With hybrid DFT (HSE06), we obtain for cubic Al$_{6}$Ba$_{4}$O$_{12}$Te (space group I$\bar{4}$3m) an average volume per atom of 19 Å^3/atom.